| compound | symmetry | functional | result |
|---|---|---|---|
| CuGeF6 | P-1 | LDA | largest local magnetic moment (spin contribution) 0.744 μB |
| ZnCrP2O7 | No. 1 | GGA-PBEsol | density ρ 3.870 g/cm3; average nearest-neighbour interatomic distance 1.612 angstrom; a-axis length 4.603 angstrom; unit-cell edge length b 5.250 angstrom; unit-cell parameter c 5.547 angstrom; average of the 5 shortest interatomic distances from the Cr site 2.121 angstrom |
| CaLaPdAg | No. 216 | WC | electronic density of states near the Fermi level (within about 0.2 eV) 0.665 states/eV per atom; ⟨vF⟩ 5.142 10⁵ m/s |
| Sr2AuAs | Fm-3m | WC | V/N 26.5 Å^3/atom |